First-principles data

compound	symmetry	system	functional	result
α-B	R3̄m	(101̄1)-oriented surface, t_film = 12.0 Å	r2SCAN meta-GGA	average distance from each atom to its closest neighbor 1.702 Å; film thickness (nucleus to nucleus) 10.69 Å; closest atom–atom distance 1.584 Å
TiRh₂	-	slab cut parallel to the (010) plane, roughly 8 Å in thickness, outermost Rh sites occupied by Ir	DFT (PBEsol)	average distance from each atom to its closest neighbor 2.502 Å; thickness d from the bottommost to the topmost atom 6.326 Å; separation between a replacement atom and the closest atom in the rest of the thin film 2.467 Å
rhombohedral Cs₃Rb₂AuBi₂	R3̄m	(101̄0)-oriented surface, t_film = 9.1 Å	r2SCAN meta-GGA	average distance from each atom to its closest neighbor 3.313 Å; film thickness (nucleus to nucleus) 9.994 Å; closest atom–atom distance 2.662 Å
monoclinic Zr₈N₃O₂	C2/m	(110)-oriented surface, t_film = 11.0 Å	r2SCAN meta-GGA	average distance from each atom to its closest neighbor 2.214 Å; film thickness (nucleus to nucleus) 9.319 Å; closest atom–atom distance 2.139 Å
tetragonal SrMg₂Ir₂	I4/mmm	(100)-oriented surface, t_film = 8.7 Å	r2SCAN meta-GGA	average distance from each atom to its closest neighbor 2.621 Å; film thickness (nucleus to nucleus) 6.801 Å; closest atom–atom distance 2.394 Å
BaMn2PAs	I4mm	(100) surface, 7.6 Å film	DFT (PBEsol)	average distance from each atom to its closest neighbor 2.456 Å; film thickness (nucleus to nucleus) 6.104 Å; closest atom–atom distance 2.199 Å
orthorhombic Pt₃In₂Sb	Cmcm	(010)-oriented surface, t_film = 10.6 Å	r2SCAN meta-GGA	average distance from each atom to its closest neighbor 2.693 Å; film thickness (nucleus to nucleus) 9.613 Å; closest atom–atom distance 2.656 Å
tetragonal ZnCN₂	I4̄2d	(110)-oriented surface, t_film = 15.5 Å	HSE06 hybrid DFT	average distance from each atom to its closest neighbor 1.402 Å; film thickness (nucleus to nucleus) 14.19 Å; closest atom–atom distance 1.183 Å